Computed values

Compound; Symmetry; System; Method; Remark; Highest phonon wavenumber at q = 0 (without LO–TO splitting) [cm^-1]
Cd4PbS3Te2; R3m; same cell size and shape as Cd4HgS3Te2; SevenNet-0+D3(BJ) (machine-learned potential); without LO-TO splitting; 298